DFT results

When an O atom (bonded to Mo) of intact adsorbed MoOCl4 on SiO₂(101) (α-cristobalite, single SiOH: 4.9 nm⁻²) (θ = 0.61 nm⁻²) is calculated with HSE06 ΔSCF on r2SCAN+rVV10 geometries (remark: its lab check passed, but had no case like this), the O 1s XPS peak position on a binding-energy scale zeroed at the adsorbate-free surface's vacuum level and calibrated with one measured line is 538.13 eV and the ΔE_B(O 1s) relative to the substrate line is 0.18 eV.

We ran PW6B95-D3(BJ)//ωB97X-D3(BJ) on the product complex of the gas-phase abstraction GaF3 + H → GaF2 + HF (doublet) (remark: not checked against measurements) and found that its ΔH_298 with respect to the isolated reactants is -93.9 kJ mol⁻¹.